Simulation summary

When Sc5Zr2WN8 (scandium zirconium tungsten nitride) in #12 is calculated with GGA-PBEsol, the formation enthalpy is -1.86 eV/atom.
We ran HSE on NaInGeSe4 in #82 and found that its theoretical minimum direct energy gap is 2.69 eV and its theoretical fundamental gap including spin–orbit effects is 2.60 eV.
We ran r²SCAN on the Y-Cu compound YCu2 in #191 and found that its K0 is 88 GPa.
When CsRbW3Tc3Sb3Se3 in #11 is calculated with HSE, the theoretical energy band gap is 0.34 eV.
We ran r²SCAN on a (0001)-oriented surface of ScTa2N2 (scandium tantalum nitride) in #166 and found that its surface energy is 2.85 J/m².
When Al2WO6 (aluminum tungsten oxide) in #162 is calculated with DD-r²SCANH with spin-orbit coupling, the DD-r2SCANH minimum direct gap minus fundamental gap is 0.51 eV.
We ran GGA-PBEsol on LaY35UMo5O72 in #1 and found that its formation enthalpy is -3.39 eV/atom.
When H in an interstitial position in BeGa2O4 (beryllium gallium oxide) in #148 is calculated with the study of a defect (r²SCAN, against HSE06's band edges), the defect formation energy at mid-gap under the most favorable growth conditions is 0.36 eV.
When NASICON-type NaTi2(AsO4)3 is calculated with r²SCAN, the crystal density is 3.52 g/cm³, the ΔE vs. competing phases is -12 meV per atom and the cohesive energy Ec is 5.05 eV/atom.
We ran HSE on RbAgGeF6 in #186 and found that its magnetization M is 0.00 μ_B/atom.
When Rb4P3 (rubidium phosphide) in #63 is calculated with r²SCAN+rVV10, the K0 is 19 GPa.
When LaZr2N3 (lanthanum zirconium nitride) in #71 is calculated with GGA-PBEsol, the shear modulus G is 99 GPa and the E is 252 GPa.